Calculated properties

With DFT-r2SCAN, we obtain for Ga- and Nb-codoped o-ZrO2 (Pca2₁), Ga at 3.12% and Nb at 3.12% of the cation sublattice (stress-free, one quasi-random Zr30GaNbO64 cell, uniform polarization reversal with oxygen crossing the cation planes, through Pbcm) (remark: not checked against measurements) a ferroelectric switching barrier of 138.7 meV per formula unit, an E_reversed − E_initial (dopants fixed in place) of -1.0 meV per formula unit and a half of the polarisation reversal 2P_s along the c-axis of 71.1 μC/cm2.

With DFT-PBEsol, we obtain for wurtzite AlN containing 8.33 at.% scandium relative to total cations ((0001) film at -2% biaxial strain, one quasi-random Al44Sc4N48 cell, uniform polarization reversal through the layered hexagonal structure) (remark: not checked against measurements) a ferroelectric switching barrier of 504.6 meV per formula unit and an E_reversed − E_initial (dopants fixed in place) of 0.0 meV per formula unit.

Calculations on polar orthorhombic (Pca21) ZrO2 with Al on 3.12% of the cation sites and F on 1.56% of the anion sites (stress-free, one quasi-random Zr31AlO63F cell, uniform polarization reversal with the polar and spacer layers swapping roles) with HSE06 on r²SCAN+rVV10 geometries (remark: not checked against measurements; the band's highest image may be no saddle; may be too low, as this method's own top may lie elsewhere; another path to the same state is lower) yield a ferroelectric switching barrier of 33.0 meV per formula unit.

With DFT-PBEsol, we obtain for wurtzite GaN with Sc on 16.7% of the cation sites ((0001) film at 0% biaxial strain, one quasi-random Ga40Sc8N48 cell, uniform polarization reversal through the layered hexagonal structure) (remark: not checked against measurements) a ferroelectric switching barrier of 424.9 meV per formula unit and an E_reversed − E_initial (dopants fixed in place) of 0.2 meV per formula unit.

With DFT (LDA), we obtain for polar orthorhombic (Pca21) HfO2 with Al on 12.5% of the cation sites, Ce on 6.25% of the cation sites and compensating vacancies on 3.12% of the O sites (stress-free, one quasi-random Hf26Al4Ce2O62 cell, uniform polarization reversal with oxygen crossing the cation planes, through Pbcm) (remark: not checked against measurements) a ferroelectric switching barrier of 167.0 meV per formula unit, an E_reversed − E_initial (dopants fixed in place) of 10.1 meV per formula unit and a half of the polarisation reversal 2P_s along the c-axis of 81.0 μC/cm2.

Calculations on Pca2_1 Hf0.5Zr0.5O2:(Gd,Sc) with 3.12% Gd and 3.12% Sc on the cation sublattice and 1.56% charge-compensating V_O on the O sublattice (stress-free, one quasi-random Hf15Zr15GdScO63 cell, lowest unconstrained path found for polarization reversal in 32 formula units) with DFT-PBEsol (remark: not checked against measurements) yield a ferroelectric switching barrier of 35.5 meV per formula unit.

Calculations on polar orthorhombic (Pca21) Hf0.5Zr0.5O2 with Y on 6.25% of the cation sites and compensating vacancies on 1.56% of the O sites ((001) film at +1% biaxial strain, one quasi-random Hf15Zr15Y2O63 cell, uniform polarization reversal through the tetragonal structure) with DFT (LDA) (remark: not checked against measurements; the tetragonal structure is no minimum here, so the path may pass by others) yield a ferroelectric switching barrier of 46.9 meV per formula unit, an E_reversed − E_initial (dopants fixed in place) of 14.1 meV per formula unit and a half of the polarisation reversal 2P_s along the c-axis of 48.8 μC/cm2.

Calculations on polar orthorhombic (Pca21) ZrO2 with Mg on 3.12% of the cation sites and compensating vacancies on 1.56% of the O sites ((111) film at +3% biaxial strain, one quasi-random Zr31MgO63 cell, lowest unconstrained path found for polarization reversal in 32 formula units) with DFT-r2SCAN (remark: not checked against measurements; the polar phase is strongly distorted) yield a ferroelectric switching barrier of 10.2 meV per formula unit.

Calculations on polar orthorhombic (Pca21) ZrO2 with Gd on 3.12% of the cation sites, Sc on 3.12% of the cation sites and compensating vacancies on 1.56% of the O sites (stress-free, one quasi-random Zr30GdScO63 cell, uniform polarization reversal with oxygen crossing the cation planes, through Pbcm) with DFT-PBEsol (remark: not checked against measurements) yield a ferroelectric switching barrier of 134.5 meV per formula unit, an E_reversed − E_initial (dopants fixed in place) of 2.7 meV per formula unit and a half of the polarisation reversal 2P_s along the c-axis of 66.1 μC/cm2.

With HSE06 on r²SCAN+rVV10 geometries, we obtain for wurtzite-phase ZnO with an uncompensated oxygen vacancy concentration of 6.25% of O sites (stress-free, Zn48O45 cell, uniform polarization reversal through the layered hexagonal structure) (remark: not checked against measurements) a ferroelectric switching barrier of 138.9 meV per formula unit.

With DFT-PBEsol, we obtain for polar orthorhombic (Pca21) Hf0.5Zr0.5O2 with Ti on 12.5% of the cation sites (stress-free, one quasi-random Hf14Zr14Ti4O64 cell, lowest unconstrained path found for polarization reversal in 32 formula units) (remark: not checked against measurements; may be too low; the saddle is unconfirmed) a ferroelectric switching barrier of 32.3 meV per formula unit.

Calculations on wurtzite AlN containing 41.7 at.% scandium relative to total cations ((0001) film at -3% biaxial strain, one quasi-random Al28Sc20N48 cell, lowest unconstrained path found for polarization reversal in 48 formula units) with DFT (LDA) (remark: not checked against measurements) yield a ferroelectric switching barrier of 70.6 meV per formula unit.

Calculations on polar orthorhombic (Pca21) HfO2 with Al on 6.25% of the cation sites and compensating vacancies on 1.56% of the O sites ((111) film at -1% biaxial strain, one quasi-random Hf30Al2O63 cell, uniform polarization reversal with the polar and spacer layers swapping roles) with r²SCAN+rVV10 (remark: not checked against measurements; another path to the same state is lower) yield a ferroelectric switching barrier of 55.1 meV per formula unit.

Calculations on wurtzite GaN containing 16.7 at.% yttrium relative to total cations (stress-free, one quasi-random Ga40Y8N48 cell, uniform polarization reversal through the layered hexagonal structure) with r²SCAN+rVV10 (remark: not checked against measurements) yield a ferroelectric switching barrier of 358.6 meV per formula unit and an E_reversed − E_initial (dopants fixed in place) of 2.9 meV per formula unit.

Calculations on polar orthorhombic (Pca21) ZrO2 with In on 12.5% of the cation sites and compensating vacancies on 3.12% of the O sites (stress-free, one quasi-random Zr28In4O62 cell, uniform polarization reversal with the polar and spacer layers swapping roles) with r²SCAN+rVV10 (remark: not checked against measurements) yield a ferroelectric switching barrier of 40.9 meV per formula unit, an E_reversed − E_initial (dopants fixed in place) of 26.0 meV per formula unit and a half of the polarisation reversal 2P_s along the c-axis of 43.4 μC/cm2.

With r²SCAN+rVV10, we obtain for La- and Nb-codoped o-Hf0.5Zr0.5O2 (Pca2₁), La at 12.5% and Nb at 12.5% of the cation sublattice (stress-free, one quasi-random Hf12Zr12La4Nb4O64 cell, uniform polarization reversal through the tetragonal structure) (remark: not checked against measurements) a ferroelectric switching barrier of 13.1 meV per formula unit, an E_reversed − E_initial (dopants fixed in place) of -11.4 meV per formula unit and a half of the polarisation reversal 2P_s along the c-axis of 48.8 μC/cm2.

Calculations on wurtzite AlN containing 29.2 at.% scandium relative to total cations (stress-free, one quasi-random Al34Sc14N48 cell, lowest unconstrained path found for polarization reversal in 48 formula units) with HSE06 on r²SCAN+rVV10 geometries (remark: not checked against measurements) yield a ferroelectric switching barrier of 66.5 meV per formula unit.

With r²SCAN+rVV10, we obtain for polar orthorhombic (Pca21) HfO2 with Mg on 3.12% of the cation sites and compensating vacancies on 1.56% of the O sites (stress-free, one quasi-random Hf31MgO63 cell, uniform polarization reversal through the tetragonal structure) (remark: not checked against measurements) a ferroelectric switching barrier of 66.9 meV per formula unit, an E_reversed − E_initial (dopants fixed in place) of 9.5 meV per formula unit and a half of the polarisation reversal 2P_s along the c-axis of 50.1 μC/cm2.

With DFT-r2SCAN, we obtain for polar orthorhombic (Pca21) HfO2 with Ba on 9.38% of the cation sites and compensating vacancies on 4.69% of the O sites (stress-free, one quasi-random Hf29Ba3O61 cell, uniform polarization reversal with the polar and spacer layers swapping roles) (remark: not checked against measurements; a more distorted form of the stress-free polar phase is lower; includes an atom's hop to another site; another path to the same state is lower) a ferroelectric switching barrier of 45.9 meV per formula unit.

Calculations on wurtzite GaN containing 16.7 at.% boron relative to total cations ((0001) film at -2% biaxial strain, one quasi-random Ga40B8N48 cell, lowest unconstrained path found for polarization reversal in 48 formula units) with r²SCAN+rVV10 (remark: not checked against measurements) yield a ferroelectric switching barrier of 117.6 meV per formula unit.

With r²SCAN+rVV10, we obtain for polar orthorhombic (Pca21) ZrO2 with Sc on 6.25% of the cation sites and compensating vacancies on 1.56% of the O sites (stress-free, one quasi-random Zr30Sc2O63 cell, lowest unconstrained path found for polarization reversal in 32 formula units) (remark: not checked against measurements; its saddle is one of uniform reversal) a ferroelectric switching barrier of 27.9 meV per formula unit.

Calculations on polar orthorhombic (Pca21) ZrO2 with Dy on 6.25% of the cation sites and compensating vacancies on 1.56% of the O sites (stress-free, one quasi-random Zr30Dy2O63 cell, lowest unconstrained path found for polarization reversal in 32 formula units) with DFT-r2SCAN (remark: not checked against measurements) yield a ferroelectric switching barrier of 28.3 meV per formula unit.

Calculations on o-Hf0.5Zr0.5O2 (Pca2₁, polar) with 1.56% of O sites vacant and uncompensated ((001) film at -2% biaxial strain, one quasi-random Hf16Zr16O63 cell, uniform polarization reversal through the tetragonal structure) with HSE06 on r²SCAN+rVV10 geometries (remark: not checked against measurements) yield a ferroelectric switching barrier of 57.6 meV per formula unit.

Calculations on Pca2₁ HfO2 with 6.25% Y on cation sites and compensating vacancies on 1.56% of O sites, dopants filling adjacent cation planes perpendicular to the b axis in turn (stress-free, Hf30Y2O63 cell, lowest unconstrained path found for polarization reversal in 32 formula units) with DFT-PBEsol (remark: not checked against measurements) yield a ferroelectric switching barrier of 48.0 meV per formula unit.

Calculations on polar orthorhombic (Pca21) Hf0.5Zr0.5O2 with Si on 6.25% of the cation sites ((001) film at -2% biaxial strain, one quasi-random Hf15Zr15Si2O64 cell, uniform polarization reversal with the polar and spacer layers swapping roles) with DFT-r2SCAN (remark: not checked against measurements) yield a ferroelectric switching barrier of 27.2 meV per formula unit, an E_reversed − E_initial (dopants fixed in place) of -5.8 meV per formula unit and a half of the polarisation reversal 2P_s along the c-axis of 45.6 μC/cm2.

With DFT-PBEsol, we obtain for the polar o-phase of ZrO2 (Pca2₁) ((001) film at -2% biaxial strain, uniform polarization reversal with the polar and spacer layers swapping roles) (remark: not checked against measurements) a ferroelectric switching barrier of 43.5 meV per formula unit and a half of the polarisation reversal 2P_s along the c-axis of 61.0 μC/cm2.

Calculations on wurtzite AlN containing 8.33 at.% lutetium relative to total cations (stress-free, one quasi-random Al44Lu4N48 cell, uniform polarization reversal through the layered hexagonal structure) with r²SCAN+rVV10 (remark: not checked against measurements) yield a ferroelectric switching barrier of 204.8 meV per formula unit, an E_reversed − E_initial (dopants fixed in place) of 0.3 meV per formula unit and a half of the polarisation reversal 2P_s along the c-axis of 128.2 μC/cm2.

Calculations on polar orthorhombic (Pca21) HfO2 with Sb on 18.8% of the cation sites and compensating vacancies on 4.69% of the O sites (stress-free, one quasi-random Hf26Sb6O61 cell, uniform polarization reversal with oxygen crossing the cation planes, through Pbcm) with DFT-PBEsol (remark: not checked against measurements) yield a ferroelectric switching barrier of 175.7 meV per formula unit, an E_reversed − E_initial (dopants fixed in place) of 53.2 meV per formula unit and a half of the polarisation reversal 2P_s along the c-axis of 73.7 μC/cm2.

With DFT-PBEsol, we obtain for wurtzite Al0.67Sc0.33N containing 12.5 at.% lutetium relative to total cations (stress-free, one quasi-random Al26Sc16Lu6N48 cell, uniform polarization reversal through the layered hexagonal structure) (remark: not checked against measurements) a ferroelectric switching barrier of 41.7 meV per formula unit, an E_reversed − E_initial (dopants fixed in place) of 4.5 meV per formula unit and a half of the polarisation reversal 2P_s along the c-axis of 90.8 μC/cm2.

Calculations on Pca2_1 Hf0.5Zr0.5O2:(Al,Sc) with 6.25% Al and 6.25% Sc on the cation sublattice and 3.12% charge-compensating V_O on the O sublattice (stress-free, one quasi-random Hf14Zr14Al2Sc2O62 cell, uniform polarization reversal with oxygen crossing the cation planes, through Pbcm) with HSE06 on r²SCAN+rVV10 geometries (remark: not checked against measurements; a more distorted form of the stress-free polar phase is lower) yield a ferroelectric switching barrier of 160.0 meV per formula unit.

With r²SCAN+rVV10, we obtain for polar orthorhombic (Pca21) ZrO2 with Ga on 12.5% of the cation sites and compensating vacancies on 3.12% of the O sites (stress-free, one quasi-random Zr28Ga4O62 cell, lowest unconstrained path found for polarization reversal in 32 formula units) (remark: not checked against measurements; the polar phase is strongly distorted; the saddle is unconfirmed; may be too low) a ferroelectric switching barrier of 61.4 meV per formula unit.

Calculations on polar orthorhombic (Pca21) ZrO2 with Al on 6.25% of the cation sites and compensating vacancies on 1.56% of the O sites ((111) film at +1% biaxial strain, one quasi-random Zr30Al2O63 cell, uniform polarization reversal with oxygen crossing the cation planes, through Pbcm) with HSE06 on r²SCAN+rVV10 geometries (remark: not checked against measurements) yield a ferroelectric switching barrier of 172.1 meV per formula unit.